Within r2SCAN, for its lowest face, ditantalum silicide in I4/mcm is found to have an E_surf of 2.66 J/m² and an electron work function of 4.08 eV. Within r2SCAN, for its lowest face, Ba3Sn2O7 in I4/mmm is found to have an E_surf of 0.54 J/m² and an ionisation potential (IP) of the facet of 3.89 eV. Within r2SCAN, for its lowest face, Zr3Pd4Bi4 in I-42m is found to have an E_surf of 1.13 J/m² and an ionisation potential (IP) of the facet of 3.93 eV. BaNi2Si2 in Cmcm was studied in r2SCAN, for its lowest face, where its E_surf equals 0.85 J/m². Hf₄C₃N in R3̄m was studied in r2SCAN, for its lowest face, where its E_surf equals 1.81 J/m² and its electron work function equals 3.24 eV.